Simulation summary

According to PET-OMat-S+D3(BJ) (machine-learned potential), Cd2PI (R3m, No. 160) has a lowest optical phonon at the zone centre (negative if imaginary) of 38.26 cm⁻¹.

According to PET-OMat-S (machine-learned potential), B2 MnNi (Pm-3m, No. 221) (-2% biaxial strain in the (001) plane) has a lowest optical phonon at the zone centre (negative if imaginary) of 241.1 cm⁻¹.

At the MACE-MPA-0 (machine-learned potential) level, LiO3Cl (P21/m) shows a lowest optical phonon at the zone centre (negative if imaginary) of 28.10 cm⁻¹.

As measured, unstrained TiO2 (anatase, I41/amd) has an electronic permittivity of 6.25 (single crystal, from square of refractive index), a refractive index of 2.554 (at 589 nm) and a size of the birefringence of 0.073 (at 589 nm). At the r2SCAN+D3(BJ) level, anatase TiO2 (+1% biaxial strain in the (001) plane) shows a lowest optical phonon at the zone centre (negative if imaginary) of 124.1 cm⁻¹, a mean electronic relative permittivity of 6.036, a long-wavelength refractive index (mean over directions) of 2.457 and a birefringence (extraordinary less ordinary index) of -0.082.

At the DFT-PBEsol level, LaRbS2 (R-3m, No. 166) (-0.8% uniaxial strain along [0001]) shows a lowest optical phonon at the zone centre (negative if imaginary) of 70.62 cm⁻¹, a mean electronic relative permittivity of 4.840, a long-wavelength refractive index (mean over directions) of 2.200 and a birefringence (extraordinary less ordinary index) of -0.277.

According to SevenNet-l3i5 (machine-learned potential), GeBiSbTe4 (P2, No. 3) has a lowest optical phonon at the zone centre (negative if imaginary) of -40.69 cm⁻¹.

According to MACE-MPA-0 (machine-learned potential), InS (Pnnm, No. 58) (+2.4% biaxial strain in the (100) plane) (remark: doubtful: it relaxed to a cell whose proportions differ from the given one's by over 8%) has a lowest optical phonon at the zone centre (negative if imaginary) of 44.09 cm⁻¹.

According to MACE-MPA-0 (machine-learned potential), an isolated sheet of HfSSe (+0.8% biaxial strain in its plane) has a lowest optical phonon at the zone centre (negative if imaginary) of 113.1 cm⁻¹.